Simulation summary

1. h-boron nitride (space group No. 194), vacant nitrogen site complexed with a magnesium-on-boron substitution, at the measured lattice, charge +1, spin 1/2, about Cs symmetry, nucleus: N with 2 B at 1.42 Å and 1 Mg at 1.98 Å, with the most spin, mean of 2 alike: r²SCAN on HSE06 geometries e²Qq/h (¹⁴N) 2.04 MHz, N↑ − N↓ in the atom's Voronoi cell 0.390 electrons
2. aluminium nitride, carbon-on-nitrogen substitution complexed with a boron-on-aluminum substitution, charge +2, spin 1/2, about Cs symmetry, nucleus: N with 1 C at 1.53 Å and 3 Al at 1.88 to 2.02 Å, 1.53 Å from the atom with the most spin: r²SCAN on HSE06 geometries e²Qq/h (¹⁴N) 3.67 MHz, N↑ − N↓ in the atom's Voronoi cell 0.074 electrons
3. gallium mononitride, ruthenium-on-gallium substitution, charge -1, spin 2, about Cs symmetry, nucleus: N with 3 Ga at 1.90 Å and 1 Ru at 2.13 Å, 2.13 Å from the atom with the most spin: r²SCAN on HSE06 geometries (remark: the ground state is unsure) e²Qq/h (¹⁴N) -0.96 MHz, N↑ − N↓ in the atom's Voronoi cell 0.169 electrons